Crystal; Symmetry; System; Theory; Remark; Result
boron nitride (BN); -; diffusion of interstitial Ti, hexagonal, doubly positive, unpaired electrons: 2; RPA+ on HSE06's orbitals; this method missed its lab check; migration barrier (within the (0 0 1) plane) 0.85 eV
aluminium nitride (AlN); -; diffusion of interstitial Pd, net charge 0; CCSD(T) embedded in RPA+; this method missed its lab check; migration barrier (within the (0 0 1) plane) 1.15 eV
ordered Si0.5Ge0.5; -; diffusion of interstitial Fe, ordered zinc-blende, net charge 0, unpaired electrons: 2; r²SCAN; The search reached its limit of time before it had tried every likely hop, so a lower path is likelier than usual; migration barrier (in all three dimensions) 0.81 eV
gallium monophosphide (GaP); -; diffusion of interstitial O, net charge 0; RPA+ on HSE06's orbitals; -; migration barrier (in all three dimensions) 2.37 eV
carborundum (SiC); -; diffusion of interstitial Mo, 3C, singly positive, unpaired electrons: 1; RPA+ on r2SCAN's orbitals; "r2SCAN's own value at that k-point differs by 0.32 eV from that with the cell's usual sampling, so the defect's levels disperse or its state differs; this method missed its lab check"; migration barrier (in all three dimensions) 1.97 eV
molybdenum(IV) sulfide (MoS2); -; diffusion of interstitial Al, bulk 2H, singly positive; RPA+ on r2SCAN's orbitals; "r2SCAN's gap at that k-point is only 0.43 eV in one structure, and the RPA is unsure at small gaps; this method missed its lab check"; migration barrier (within the (0 0 1) plane) 1.32 eV
CdTe; -; Br migration by the interstitial mechanism, zinc-blende, charge -1; RPA+ on HSE06's orbitals; this method missed its lab check; migration barrier (in all three dimensions) 0.76 eV
scandium(III) oxide (Sc2O3); No. 206; diffusion of interstitial Hf, bixbyite, doubly positive, unpaired electrons: 2; r²SCAN; -; migration barrier (in all three dimensions) 2.31 eV